Computed values

With r²SCAN, we obtain for the interface between HfPt3 and ZnS (001) an interfacial energy of 1.51 J/m2.

With r²SCAN, we obtain for the interface between Sc3CoC4 and c-BN (001) an interfacial energy of 2.05 J/m2.

With r²SCAN, we obtain for the interface between Sc2Sb and 3C-SiC (110) an interfacial energy of 1.11 J/m2.

With r²SCAN, we obtain for the interface between HfOs and H-terminated diamond (110) an interfacial energy of 1.77 J/m2.

Calculations on the interface between ScGe and AlN (000-1) with r²SCAN yield an interfacial energy of 1.78 J/m2.

With r²SCAN, we obtain for the interface between ZrTe3 and Si (110) an interfacial energy of 0.56 J/m2.

Calculations on the interface between NiAs2 and 3C-SiC (110) with r²SCAN yield an interfacial energy of 2.11 J/m2.

Calculations on the interface between Cr3Si and InAlAs2 (001) with r²SCAN yield an interfacial energy of 1.98 J/m2.

Calculations on the interface between IrGe and GaN (10-10) with r²SCAN yield an interfacial energy of 1.47 J/m2.

With r²SCAN, we obtain for the interface between PdSb2 and SiGe (110) an interfacial energy of 0.61 J/m2.

Calculations on ZrSi2 on Si(110), with segregated S with r²SCAN yield an interfacial energy of 0.77 J/m2.

Calculations on Nb3Rh on H-terminated diamond(001) with r²SCAN yield an interfacial energy of 2.59 J/m2.

With r²SCAN, we obtain for the interface between Rh and AlP (001) an interfacial energy of -0.87 J/m2.

Calculations on the interface between VNi2 and AlGaN2 (000-1) with r²SCAN yield an interfacial energy of 1.27 J/m2.

With r²SCAN, we obtain for the interface between V2B3 and InGaAs2 (001) an interfacial energy of 1.85 J/m2.

With r²SCAN, we obtain for ScIn3 on ZnO(0001) an interfacial energy of -2.44 J/m2.

With r²SCAN, we obtain for the interface between WSi2 and GaSb (110) an interfacial energy of 1.89 J/m2.

With r²SCAN, we obtain for Gd on Si(001) an interfacial energy of -2.05 J/m2.

Calculations on the interface between HfSi and Si (111), with Zn segregation with r²SCAN yield an interfacial energy of 1.04 J/m2.

Calculations on the interface between La and O-terminated diamond (111) with r²SCAN yield an interfacial energy of -6.43 J/m2.

With r²SCAN, we obtain for the interface between MgB2 and β-Ga2O3 (-201) an interfacial energy of -2.32 J/m2.

Calculations on the interface between TiGe2 and O-terminated diamond (100) with r²SCAN yield an interfacial energy of -2.99 J/m2.

With r²SCAN, we obtain for AuCu3 on 4H-SiC(0001) an interfacial energy of 1.64 J/m2.

With r²SCAN, we obtain for the interface between PdAs2 and AlGaN2 (0001) an interfacial energy of 1.84 J/m2.

Calculations on the interface between NiSb2 and GaN (000-1) with r²SCAN yield an interfacial energy of 1.57 J/m2.

With r²SCAN, we obtain for the interface between Hf and ZnS (110) an interfacial energy of -0.71 J/m2.

With r²SCAN, we obtain for the interface between Au and AlGaSb2 (001) an interfacial energy of -0.13 J/m2.

Calculations on the interface between C49-TiSi2 and Si (110), with Sr segregation with r²SCAN yield an interfacial energy of 1.14 J/m2.

Calculations on the interface between C49-TiSi2 and Si (100), with Sb segregation with r²SCAN yield an interfacial energy of 1.61 J/m2.

With r²SCAN, we obtain for the interface between TiCr2 and CdSe (10-10) an interfacial energy of 0.31 J/m2.

Calculations on the interface between ZrZn2 and Ge (111) with r²SCAN yield an interfacial energy of 0.27 J/m2.

Calculations on Ni2In on Ga2AsSb(001) with r²SCAN yield an interfacial energy of 0.35 J/m2.